| compound | symmetry | theory | remark | ΔE_mix vs. Fd-3m Sr2NF and Fd-3m Ca2NF [meV atom⁻¹] |
|---|---|---|---|---|
| ordered Sr1.5Ca0.5NF | R-3m | r²SCAN+D3(BJ)-ATM | doubtful: it includes the strain energy of another functional's geometry | 17.43 |